Crystal & System & Theory & Shortest bond length from Co to the ligand's sulfuryl O [Å] & Longest bond length from Co to the ligand's sulfuryl O [Å] & d_min(Co–OH2) [angstrom] & Co–H2O bond length (max) [angstrom] \\
\hline
[Co(SO₄)₂(H₂O)₄]²⁻(aq) & octahedral, quartet, ligand bound by 2 sulfuryl O; ligand, in any protonation state: sulfate & B3LYP-D4/C-PCM with no outer waters & 2.079 & 2.100 & 2.139 & 2.168 \\